First-principles data

nitrided SiO2 on the polar faces of 4H-SiC, Si atom (bonded to 1 H at 1.46 Å, 2 O at 1.62 to 1.65 Å and 1 N at 1.72 Å; bonded to the added H; 1.8 Å into the amorphous SiO2 from the interface at the Si face (0001) of 4H-SiC) at an O vacancy with added H (charge 0; spin moment 1 μB; 1.6 Å into the amorphous SiO2 from the interface at the Si face (0001) of 4H-SiC) in a stack by r²SCAN ΔSCF on HSE06 geometries (remark: atoms' shifts narrowly missed their lab check; one small model of the interface; the mean of any spin-split line; a lower structure may be missing; the frozen core made Si's shifts 12% too large in test molecules; includes this model's interface dipole) → Si 2p core-level shift (CLS) referenced to the average binding energy inside the 4H-SiC with the defect absent 1.30 eV
SiO<sub>2</sub> on (110) silicon, Si atom (bonded to 2 O at 1.61 to 1.62 Å and 2 Si at 2.31 to 2.35 Å; bonded to the added O; 0.9 Å into the Si from the interface) at interstitial O (charge 0; 0.3 Å into the Si from the interface) in a stack by HSE06 ΔSCF (remark: atoms' shifts narrowly missed their lab check; one small model of the interface; the frozen core made Si's shifts 12% too large in test molecules) → BE(Si 2p) − mean BE(Si 2p inside defect-free Si) 1.44 eV